Computed values

Al₂Ta₅TiC₄ (P3m1), titanium-site magnesium, substituted fraction x = 1/4 / r2SCAN / a 3.101 Å / unit-cell edge length c 19.07 Å / average nearest-neighbor distance at the 3-coordinate dopant site 2.229 Å / change in average atomic volume 0.631 %
Mo₃Nb₂Ti (P4/mmm), niobium-site chromium, substituted fraction x = 1/8 / r2SCAN / a 3.182 Å / unit-cell edge length c 9.534 Å / average nearest-neighbor distance at the 8-coordinate dopant site 2.708 Å / change in average atomic volume -1.569 %
1T-SiTe₂, silicon-site gold, 25% Au substitution / rVV10 / a 4.011 Å / unit-cell edge length c 5.962 Å / average nearest-neighbor distance at the 6-coordinate dopant site 2.835 Å / change in average atomic volume -3.376 %
tetragonal WSrO₄, strontium-site lutetium, 25% Lu substitution / r2SCAN / a 5.341 Å / unit-cell edge length c 11.58 Å / average nearest-neighbor distance at the 8-coordinate dopant site 2.372 Å / change in average atomic volume -6.146 %
Sc₃P (Pnma) / r2SCAN / a 6.788 Å / unit-cell parameter b 8.436 Å / unit-cell edge length c 5.766 Å / crystallographic density D_x 3.336 g cm⁻³ / mean nearest-neighbour (NN) spacing 2.670 Å / shortest interatomic distance 2.656 Å
Hf2ZrTi5N8 (R3m) / r2SCAN / a 3.087 Å / unit-cell edge length c 60.24 Å
ordered Ge₀.₅Si₀.₅O₂ (Pmmm), oxygen-site sulfur (next to 3 Ge), substituted fraction x = 1/32 / r2SCAN / a 2.781 Å / unit-cell parameter b 6.109 Å / unit-cell edge length c 6.266 Å / average nearest-neighbor distance at the 3-coordinate dopant site 2.087 Å / change in average atomic volume 3.733 %
RbRuCl6 (R-3m) / r2SCAN / a 9.544 Å / unit-cell edge length c 8.467 Å